Computed values

vacancy-compensated Lu-doped Pca2₁ ZrO$_2$, Lu on 6.25% of cation sites and vacancies on 1.56% of O sites (clamped to the polar phase's (001) plane at 0% biaxial strain, in its own lowest orientation, one quasi-random Zr30Lu2O63 cell) was studied in r2SCAN+rVV10, where its effective CN of Lu equals 6.3, its average length of bonds to Lu equals 2.219 Å, its effective CN of Zr equals 6.7, its average length of bonds to Zr equals 2.144 Å, its effective CN of O equals 3.4 and its average length of bonds to O equals 2.146 Å.
Within r2SCAN+rVV10, layered hexagonal phase of ZnS with a cadmium cation fraction of 50%, constrained to stay flat (stress-free, one quasi-random Zn24Cd24S48 cell) is found to have an effective CN of Zn of 3.4, an average length of bonds to Zn of 2.336 Å, an effective CN of Cd of 4.3, an average length of bonds to Cd of 2.569 Å, an effective CN of S of 3.6 and an average length of bonds to S of 2.433 Å.
interstitial H at the Σ5 (310)[001] symmetric tilt grain boundary in diamond-cubic Si (most stable interstitial site, charge 0, one solute atom per 0.94 nm²) was studied in r²SCAN (remark: not checked against measurements), where its E$_{seg}$ relative to an interstitial site in bulk Si (negative if bound) equals -0.52 eV.
the aqueous cleavage of the Sn-O bond of Sn(CH3)(OH)2-OSn(OH)2CH3 (a cluster model of a tin-oxo resist) by HF2⁻ with NH4⁺ (3 further explicit waters, etchant at 1 mol/L, its parts already together, a path on which the metal first binds the new group) was studied in LC-ωPBE-D3(BJ)/SMD//B3LYP-D4 (remark: this method missed its lab check; includes the metal's uptake of water; the metal may hold too few waters; forms with a further bridge, which can be much lower, were left out), where its Gibbs free energy of the reactant complex relative to the separated reactants at 25 °C equals -21.2 kJ mol⁻¹, its Gibbs free energy change at 25 °C from the separated reactants to transition state 1 (Sn-F bond-forming step) equals -0.5 kJ mol⁻¹, its free energy of the second transition state (formation of the Sn–F bond) relative to the isolated reactants at 25 °C equals -16.7 kJ mol⁻¹, its G$_{rel}$ of intermediate 2 after coordination of a new non-water ligand to the metal and before bond cleavage (25 °C, reference: separated reactants) equals -56.2 kJ mol⁻¹ and its G$_{rel}$ of the 3rd TS (2 H transfers, T = 25 °C, separated reactants as reference) equals -32.0 kJ mol⁻¹.
Lanthanum diffusing by the vacancy mechanism in HfB$_2$ (P6/mmm, no. 191) (on Hf's site, paired with a vacancy of Hf) was studied in optB86b-vdW on r2SCAN geometries (remark: the same calculation in r2SCAN missed its lab check; may not be converged with the cell's size), where its activation energy for diffusion with a frozen-in vacancy concentration equals 6.24 eV.
Within optB88-vdW//rev-vdW-DF2, Ni(CO)$_4$ adsorbed on Ni-terminated δ-Ni$_2$Si(100) (axes b < a < c) precovered with 13.4 Si per nm² (1.05 nm² cell) (remark: the same calculation in rev-vdW-DF2 missed its lab check on clean surfaces; the surface itself rearranges) is found to have an adsorption energy E$_{ads}$ (negative = bound) of -1.13 eV.
Within r2SCAN-D4/SMD//B3LYP-D4, aqueous-phase Br$_2$ oxidation of the Ge-H bond in the GeH(GeH$_3$)$_2$-H cluster model of Ge (3 further explicit waters, etchant at 1 mol/L, one-step oxidation) (remark: this method missed its lab check) is found to have a ΔG$_{PC}$ relative to isolated reactants (T = 25 °C) of -204.6 kJ mol⁻¹.
bond scission in Ti(CH$_3$)Cl$_3$* yielding Ti(CH$_2$)Cl$_3$* + H* on TiSi$_2$(111) (Strukturbericht C54, Si-terminated, 8.8 preadsorbed Si* per nm²) (1.36 nm² cell) was studied in harmonic transition-state theory on optB88-vdW//rev-vdW-DF2 (remark: the same calculation in rev-vdW-DF2 missed its lab check on clean surfaces' barriers; only an estimate, as no saddle converged; may be too fast, as any rise to the separated fragments isn't counted), where its log10(k$_f$/s⁻¹) at 200 °C equals 2.6, its log10(k$_f$/s⁻¹) at 300 °C equals 4.1, its log10(k$_f$/s⁻¹) at 400 °C equals 5.3 and its log10 of the reactive sticking coefficient at 300 °C equals -7.6.
gaseous Mn(NH2)(CO)3 (name: amidotricarbonylmanganese) was studied in binary-encounter-Bethe (BEB) theory on G0W0 levels//ωB97X-D3(BJ) (remark: not checked against measurements), where its ⟨σ$_{ion}$ v⟩ for Maxwellian electrons at kT_e = 2 eV equals 4.8e-16 m³/s, its ⟨σ$_{ion}$ v⟩ for Maxwellian electrons at kT_e = 3 eV equals 3.2e-15 m³/s, its ⟨σ$_{ion}$ v⟩ for Maxwellian electrons at kT_e = 5 eV equals 1.9e-14 m³/s and its ⟨σ$_{ion}$ v⟩ for Maxwellian electrons at kT_e = 10 eV equals 9.7e-14 m³/s.
The etch step (*N)2(*NH)SiH + HF(g) + H2O(g) → (*N)2(*NH)SiF + H2(g) + H2O(g) (HF replacing H, with H2O as the proton's relay) on β-Si$_3$N$_4$(0001) with 6.0 × 10¹⁴ NH$_2$/cm² and 6.0 × 10¹⁴ NH/cm² (1.50 nm² cell) was studied in transition-state theory on RPBE//r2SCAN+rVV10 (remark: r2SCAN+rVV10 missed its lab check on barriers; a higher saddle may lie on the way), where its log10 of the rate constant in s⁻¹ for passage from the adsorbed state through the TS at 25 °C equals -20.9, its log10 of the rate constant in s⁻¹ for passage from the adsorbed state through the TS at 250 °C equals -6.5 and its log10 of the rate constant in s⁻¹ for passage from the adsorbed state through the TS at 600 °C equals 1.2.
Within r²SCAN, tetragonal (P42/nmc) HfO2 with Al on 6.25% of the cation sites and H on 3.12% of the anion sites (stress-free, one quasi-random Hf30Al2O62H2 cell) (remark: the same calculation in r2SCAN+rVV10 missed its lab check; the tetragonal cell has distorted in this method) is found to have an energy relative to the polar orthorhombic Pca2_1 phase of 42.7 meV per formula unit.
An O atom (of a hydroxyl; neighbours Zn at 2.05 Å (which has 5 O), In at 2.22 Å (6 O), In at 2.25 Å (6 O); H at 0.967 Å; 0.97 Å from the defect) at interstitial H (charge +1; as a hydroxyl; nearest metals Zn at 2.6 Å, In at 2.7 Å, In at 2.8 Å, Ga at 3.2 Å and Ga at 3.2 Å) in low-density amorphous InGaZnO$_4$ (5.53 g/cm³) (1 eV broadening, energy scale calibrated to ZnO's measured peak) was studied in r2SCAN with half a core hole (remark: such values missed their lab check; a learned potential made the glass; includes a lasting rearrangement of the glass), where its E$_{onset}$ (O K-edge, σ = 0.25 Mb) equals 533.69 eV, its normalized first moment of the O K-edge XAS spectrum over 528–548 eV equals 540.13 eV, its O K-edge XANES peak energy (peak 1 of 3) equals 536.6 eV, its energy of the 2nd of 3 maxima in the oxygen K-edge X-ray absorption spectrum equals 538.8 eV and its energy position of peak 3 of 3 in the O K-edge absorption spectrum equals 546.6 eV.